compound & symmetry & system & functional & remark & Fermi velocity averaged over the Fermi surface [×10⁵ m/s] \\
\hline
BiBa2Sb2 & Immm & r2SCAN-optimized geometry with lattice parameters a < b < c & HSE & without dispersion, so weakly bound layers or chains may lie too far apart & 8.25 \\
PdAsSe & P213 & cell and coordinates from the r²SCAN meta-GGA & GGA-PBEsol & - & 4.63 \\
IrBaGe3 & I4mm & cell and coordinates from the r²SCAN meta-GGA & r²SCAN+SOC & - & 6.09 \\
Ta3Sn & Pm-3n & r2SCAN structure & r²SCAN+SOC & - & 3.04 \\